- α-Al2O3 [R-3c], Mo(Al), charge -1, spin 1, about C3 symmetry, nucleus: O with 3 Al at 1.80 to 1.93 Å and 1 Mo at 2.10 Å, 2.1 Å from the atom with the most spin, mean of 3 alike: DD-PBE0 on HSE06 geometries isotropic ¹⁷O hyperfine coupling a 0.01 MHz, axial ¹⁷O hyperfine coupling b (A∥ = a + 2b) 1.64 MHz, quadrupole coupling eQVzz/h of ¹⁷O 2.46 MHz, net spin on the atom (in its Voronoi cell) 0.064 electrons
- monoclinic HfO2 [P21/c], Mg(Hf)-Nb(Hf), charge 0, spin 1/2, about C1 symmetry, nucleus: O with 1 Mg at 2.17 Å and 2 Hf at 2.17 to 2.23 Å, with the most spin: DD-PBE0 on HSE06 geometries (remark: this charge is never the stable one) isotropic ¹⁷O hyperfine coupling a -42.1 MHz, axial ¹⁷O hyperfine coupling b (A∥ = a + 2b) -125 MHz, quadrupole coupling eQVzz/h of ¹⁷O -14.7 MHz, net spin on the atom (in its Voronoi cell) 0.845 electrons